DFT results

* La2PtCu3Al4 (space group P-4m2): r2SCAN DOS near EF (about ±0.4 eV) 0.604 states/eV per atom
* Rb₂Sn₂O₃ (space group R3̄m), neutral vacancy on the rubidium sublattice (site 2 of 2), relative to the pure elements, supercell of 28 atoms: r2SCAN E_f 2.9 eV
* MAX-phase Ti₂GaC, nitrogen-on-carbon substitution, 1 out of 8: HSE06 substitution energy E_sub -1.9 eV
* W₂MoGe₂Si₄ (space group I4mm), neutral vacancy on the molybdenum sublattice, relative to the pure elements, supercell of 36 atoms: r2SCAN+SOC (remark: doubtful: it includes the strain energy of another functional's geometry) E_f 3.6 eV
* Ti₈Ta₄Co₃Ni (space group I4/mmm): r2SCAN DOS near EF (about ±0.4 eV) 0.938 states/eV per atom, mixing energy relative to Ti₂TaNi and Ti₂TaCo in the P4/mmm structure -0.335 meV per atom
* rutile VO₂ (space group P4₂/mnm): PBEsol net magnetic moment μ 0.3 μ_B/atom
* ordered TiIn₀.₅Al₀.₅ (space group P4/mmm): MACE-MPA-0 (machine-learned potential) formation energy from the elements -0.3 eV per atom
* AgAu3In8 (space group P422): PBEsol (remark: doubtful) DOS near EF (about ±0.4 eV) 0.338 states/eV per atom
* CaPt₂GaSn (space group P4/nmm), (101) facet, 7.9 Å thick: r2SCAN avg. NN distance rNN 2.605 Å, z_max − z_min of the slab's atomic positions 7.253 Å, smallest interatomic separation 2.454 Å
* CoSb₂O₃Br₂, lead-on-antimony substitution in a sheet, x_Pb = 25%: r2SCAN (remark: not the ground state) lattice parameter along the a axis 5.175 Å, lattice parameter b 8.318 Å, vertical distance between the top and bottom atoms 6.128 Å, mean dopant–neighbour distance over the 3 closest atoms 2.383 Å, change in the in-plane area per atom 0.597 %
* PtNb₂S₆, neutral vacancy on the sulfur sublattice (site 1 of 3) in a sheet, relative to the pure elements, supercell of 27 atoms: HSE06 (remark: doubtful: it includes the strain energy of another functional's geometry) E_f 2.6 eV
* Ag₂PdO₂ (space group C2/m), (110) facet, 11.3 Å thick: LDA IP 5.8 eV